Computed values

HfZrO4 (Pc), Si on Hf's site next to a vacancy of O, on the O site with 2 Hf + 1 Zr neighbours at a mean 2.11 Å, net spin 0 μB at charge 0 and 1 μB at charge -1, in a metastable form at charge -1 by HISS (remark: it has rearranged away from the named sites) => configuration-coordinate difference ΔQ between the q = 0 and q = -1 equilibrium geometries 1.86 amu^½ Å, maximum atomic displacement between charge states 0 and -1 0.17 angstrom
ZnO, vanadium substituting for Zn, spin state with total moment 0 μB for defect charge +3 and 1 μB for defect charge +2 by r2SCAN => configuration-coordinate difference ΔQ between the q = +3 and q = +2 equilibrium geometries 2.07 amu^½ Å, maximum atomic displacement between charge states +3 and +2 0.09 angstrom
3C-SiC (#216), Sc_{Si}, spin state with total moment 0 μB for defect charge +1 and 1 μB for defect charge 0 by r2SCAN (remark: the spin is unsure; may be a broken-symmetry spin state; one charge would lose its carrier to a band) => configuration-coordinate difference ΔQ between the q = +1 and q = 0 equilibrium geometries 1.01 amu^½ Å, maximum atomic displacement between charge states +1 and 0 0.14 angstrom
zinc-blende GaAs, Tc on Ga's site, net spin 1 μB at charge +1 and 0 μB at charge 0 by r2SCAN => configuration-coordinate difference ΔQ between the q = +1 and q = 0 equilibrium geometries 0.97 amu^½ Å, maximum atomic displacement between charge states +1 and 0 0.03 angstrom
c-In2O3, Ru_{In}, In site surrounded by 6 O atoms averaging 2.18 Å away, m_tot(q = +2) = 3 μB, m_tot(q = +1) = 2 μB by r2SCAN => configuration-coordinate difference ΔQ between the q = +2 and q = +1 equilibrium geometries 1.35 amu^½ Å, maximum atomic displacement between charge states +2 and +1 0.09 angstrom
InP, Nb_{In}, spin state with total moment 1 μB for defect charge +1 and 2 μB for defect charge 0 by r2SCAN => configuration-coordinate difference ΔQ between the q = +1 and q = 0 equilibrium geometries 1.32 amu^½ Å, maximum atomic displacement between charge states +1 and 0 0.04 angstrom
β-Si3N4 (#176), C_{Si}, spin state with total moment 0 μB for defect charge 0 and 1 μB for defect charge -1 by DD-r²SCAN (remark: one charge is never the lowest (negative U)) => configuration-coordinate difference ΔQ between the q = 0 and q = -1 equilibrium geometries 3.29 amu^½ Å, maximum atomic displacement between charge states 0 and -1 0.48 angstrom
Zn on Si's site near the interface of amorphous SiO2 on amorphous InGaZnO4 (model 2), layer: amorphous SiO2, distance from interface 2: 1.9 Å, bonded atoms: 4 O by HSE06 (remark: one site in one model; includes a wider rearrangement of the stack; involves a charge at which the stack's own anions bond to each other; not converged with the cell's size; this method missed its lab check; includes rebonding) => configuration-coordinate difference ΔQ between the 0 and -2 charge states 22.4 amu^½ Å
sapphire (Al2O3), Hg_{Al}, spin state with total moment 0 μB for defect charge -1 and 1 μB for defect charge -2 by HSE06 => configuration-coordinate difference ΔQ between the q = -1 and q = -2 equilibrium geometries 2.22 amu^½ Å, maximum atomic displacement between charge states -1 and -2 0.13 angstrom
C (#227), Pt_{C}, total spin moment of 2 μB in the 0 charge state and 3 μB in the -1 charge state, with a metastable structure in the 0 charge state by HISS => configuration-coordinate difference ΔQ between the q = 0 and q = -1 equilibrium geometries 1.18 amu^½ Å, maximum atomic displacement between charge states 0 and -1 0.10 angstrom
tetragonal SrTiO3 (#140), Ru_{Ti}, spin state with total moment 2 μB for defect charge 0 and 1 μB for defect charge -1 by r2SCAN (remark: depends on the cell's size; may include a distortion of the host itself) => configuration-coordinate difference ΔQ between the q = 0 and q = -1 equilibrium geometries 1.59 amu^½ Å, maximum atomic displacement between charge states 0 and -1 0.08 angstrom
CdTe, Re_{Cd}, spin state with total moment 1 μB for defect charge +2 and 0 μB for defect charge +1 by HSE06 => configuration-coordinate difference ΔQ between the q = +2 and q = +1 equilibrium geometries 2.90 amu^½ Å, maximum atomic displacement between charge states +2 and +1 0.10 angstrom
near-interface O vacancy in a-SiO2/β-Ga2O3(010), layer: amorphous SiO2, distance from interface 1: 5.8 Å, bonded atoms: 2 Si by HSE06 (remark: one site in one model; a metastable level; this method missed its lab check; includes rebonding) => configuration-coordinate difference ΔQ between the +1 and 0 charge states 9.8 amu^½ Å
O_i point defect near the interface of a-HfO2 on a-InGaZnO4, 1.1 Å into the amorphous HfO2 from interface 2, bonded to 1 Hf + 1 O + 1 Zn at charge +2, bonded to 3 Hf at charge -2 by HSE06 (remark: one site in one model; a metastable level; its depth differs with its charge; this method missed its lab check; includes rebonding) => configuration-coordinate difference ΔQ between the +2 and +1 charge states 7.2 amu^½ Å
Ga on Si's site near the interface of Si3N4 on the polar faces of Al0.25Ga0.75N, 5.6 Å into the amorphous Si3N4 from interface 1, the metal face, (0001), of Al0.25Ga0.75N against Si3N4, at a site bonded to 4 N by HSE06 (remark: one site in one model; includes a wider rearrangement of the stack; involves a charge at which the stack's own anions bond to each other; this method missed its lab check; includes rebonding) => configuration-coordinate difference ΔQ between the +1 and 0 charge states 15.7 amu^½ Å
monoclinic HfO2 (#14), N_{i}-Ti_{Hf} complex, total spin moment of 0 μB in the -1 charge state and 1 μB in the -2 charge state, with a metastable structure in the -1 charge state by DD-r²SCAN (remark: one charge is never the lowest (negative U)) => configuration-coordinate difference ΔQ between the q = -1 and q = -2 equilibrium geometries 1.62 amu^½ Å, maximum atomic displacement between charge states -1 and -2 0.12 angstrom
InGaZnO4 (#10), V_{In}-Sn_{Ga} complex, cations ordered, In site, first shell of 6 O with mean distance 2.19 Å, m_tot = 2 μB at q = 0 and 1 μB at q = -1 by HISS (remark: one charge is never the lowest (negative U); the same atoms are lower as another defect) => configuration-coordinate difference ΔQ between the q = 0 and q = -1 equilibrium geometries 3.17 amu^½ Å, maximum atomic displacement between charge states 0 and -1 0.21 angstrom
O vacancy near the interface of nitrided SiO2 on 4H-SiC(11-20), layer: amorphous SiO2, distance from interface 1: 0.6 Å, bonded atoms: 2 Si by HSE06 (remark: one site in one model; this method missed its lab check; includes rebonding) => configuration-coordinate difference ΔQ between the +2 and 0 charge states 6.8 amu^½ Å
N_O near the interface of the SiO2-capped polar faces of GaN, SiO2/GaN interface #1 (Ga-polar, (0001)), 1.3 Å on the amorphous SiO2 side, bonded to 1Ga+1Si by HSE06 (remark: one site in one model; includes a wider rearrangement of the stack; not converged with the cell's size; this method missed its lab check; includes rebonding) => configuration-coordinate difference ΔQ between the +3 and 0 charge states 21.7 amu^½ Å
beta-Ga2O3, V_{O}-N_{O} complex, at O sites with 3 Ga neighbors (average 1.91 Å) and 4 Ga neighbors (average 2.01 Å), spin moment 0 μB in the +1 charge state and 1 μB in the 0 charge state, with the +1 charge state in a metastable structure by HSE06 (remark: one charge is never the lowest (negative U)) => configuration-coordinate difference ΔQ between the q = +1 and q = 0 equilibrium geometries 9.53 amu^½ Å, maximum atomic displacement between charge states +1 and 0 1.08 angstrom
O interstitial near the m-HfO2(001)/a-SiO2 interface, 5.2 Å from interface 2 on the a-SiO2 side, q = +1: 1 O + 2 Si neighbours, q = -2: 2 Si neighbours by HSE06 (remark: one site in one model; a metastable level; this method missed its lab check; includes rebonding) => configuration-coordinate difference ΔQ between the 0 and -1 charge states 16.6 amu^½ Å
MgO (Fm-3m), Co on Mg's site, net spin 3 μB at charge 0 and 2 μB at charge -1 by HSE06 => configuration-coordinate difference ΔQ between the q = 0 and q = -1 equilibrium geometries 1.14 amu^½ Å, maximum atomic displacement between charge states 0 and -1 0.09 angstrom
near-interface interstitial O atom in the Al2SiO5-on-GaN(0001) stack, 1.3 Å into the GaN from interface 2, the N face, (000-1), of GaN against Al2SiO5, bonded to 4 Ga at charge +2, bonded to 3 Ga at charge -2 by HSE06 (remark: one site in one model; a metastable level; includes a wider rearrangement of the stack; the defect moves or rebonds away from this site; its depth differs with its charge; this method missed its lab check; includes rebonding) => configuration-coordinate difference ΔQ between the +2 and +1 charge states 17.0 amu^½ Å
rutile GeO2, Cu_{Ge}, spin state with total moment 3 μB for defect charge 0 and 2 μB for defect charge -1 by HSE06 => configuration-coordinate difference ΔQ between the q = 0 and q = -1 equilibrium geometries 2.10 amu^½ Å, maximum atomic displacement between charge states 0 and -1 0.17 angstrom
wurtzite GaN (P63mc), O on N's site next to S on N's site, net spin 1 μB at charge +1 and 0 μB at charge 0 by HISS (remark: one charge is never the lowest (negative U); the pair isn't bound at some charges) => configuration-coordinate difference ΔQ between the q = +1 and q = 0 equilibrium geometries 4.67 amu^½ Å, maximum atomic displacement between charge states +1 and 0 0.70 angstrom
hexagonal La2O3 (#164), N_{O}, spin state with total moment 1 μB for defect charge +2 and 0 μB for defect charge +1 by HISS (remark: one charge is never the lowest (negative U)) => configuration-coordinate difference ΔQ between the q = +2 and q = +1 equilibrium geometries 3.65 amu^½ Å, maximum atomic displacement between charge states +2 and +1 0.30 angstrom
Si, Se_{Si}-Al_{Si} complex, spin state with total moment 0 μB for defect charge +1 and 1 μB for defect charge 0 by HISS => configuration-coordinate difference ΔQ between the q = +1 and q = 0 equilibrium geometries 0.87 amu^½ Å, maximum atomic displacement between charge states +1 and 0 0.07 angstrom
2H-MoS2, F_{S}, spin state with total moment 0 μB for defect charge +1 and 1 μB for defect charge 0 by HSE06 => configuration-coordinate difference ΔQ between the q = +1 and q = 0 equilibrium geometries 2.43 amu^½ Å, maximum atomic displacement between charge states +1 and 0 0.32 angstrom
Si2N2O (Cmc21), Ti on Si's site, net spin 0 μB at charge 0 and 1 μB at charge -1 by HSE06 => configuration-coordinate difference ΔQ between the q = 0 and q = -1 equilibrium geometries 1.69 amu^½ Å, maximum atomic displacement between charge states 0 and -1 0.22 angstrom
monoclinic ZrO2, vanadium substituting for Zr, spin state with total moment 1 μB for defect charge 0 and 2 μB for defect charge -1 by DD-r²SCAN => configuration-coordinate difference ΔQ between the q = 0 and q = -1 equilibrium geometries 2.97 amu^½ Å, maximum atomic displacement between charge states 0 and -1 0.23 angstrom
ZnSe, Cr_{Zn}, spin state with total moment 3 μB for defect charge +1 and 4 μB for defect charge 0 by r2SCAN => configuration-coordinate difference ΔQ between the q = +1 and q = 0 equilibrium geometries 3.07 amu^½ Å, maximum atomic displacement between charge states +1 and 0 0.16 angstrom
AlN, Pd_{Al}, spin state with total moment 3 μB for defect charge 0 and 2 μB for defect charge -1 by DD-r²SCAN => configuration-coordinate difference ΔQ between the q = 0 and q = -1 equilibrium geometries 0.94 amu^½ Å, maximum atomic displacement between charge states 0 and -1 0.13 angstrom